Within r2SCAN meta-GGA, Ga on As's site in zinc-blende GaAs (F-43m) (net spin 0 μB at charge 0 and 1 μB at charge -1) (remark: the spin is unsure; such values missed their lab check) is found to have a Franck–Condon energy E_FC in final charge state 0, from the ground-state geometry of initial charge state -1 of 0.08 eV, a Huang–Rhys S of the final charge state 0 after a vertical transition at the geometry of charge state -1 of 5.4, an effective phonon energy at charge 0, 0/-1 configuration coordinate of 13 meV, a Franck–Condon energy E_FC in final charge state -1, from the ground-state geometry of initial charge state 0 of 0.11 eV, a Huang–Rhys S of the final charge state -1 after a vertical transition at the geometry of charge state 0 of 6.6 and an effective phonon energy at charge -1, 0/-1 configuration coordinate of 16 meV.
Within ωB97M-V//ωB97X-D3(BJ), Nb(CH3O)2Cl3 + CH3OH → Nb(CH3O)3Cl2 + HCl (gas-phase protonolysis) (remark: this method missed its lab check on activation energies) is found to have an activation enthalpy at 298 K relative to the separated reactants on the singlet surface of -7.1 kJ/mol.
Within RPBE, a Br interstitial in Ni (Fm-3m) (ferromagnetic, most stable site, Br next to 6 Ni, host Ni displaced off the lattice sites, Br taken from HBr with release of H2) (remark: not checked against measurements; the small cell strains the interstitial, raising its energy) is found to have a dissolution energy neglecting zero-point vibrations of 6.71 eV and an E_sol (with ZPE) of 6.73 eV.
Within HSE06-D3(BJ)//r2SCAN+rVV10, the reaction Ga(CF3COO)* + F* + CF3COOH(g) → Ga(CF3COO)2* + HF(g) at a top Ga atom (originally bonded to 3 F and 2 O) on fluorinated beta-Ga2O3(010), 11.6 F/nm² (surface unit cell of 1.37 nm²) (remark: not checked against measurements; the surface is metastable, as it has a lower form) is found to have a reaction energy for uptake of the ligand of -0.38 eV.